Simulation summary

We ran DFT-PBEsol on monoclinic Rb2CuAgZn2Se4 in C2/m, No. 12 (remark: doubtful: the cell and its end members may not have kept one structure) and found that its ΔE_mix vs. Cmme RbAgZnSe2 and Cmme RbCuZnSe2 is -0.707 meV per atom.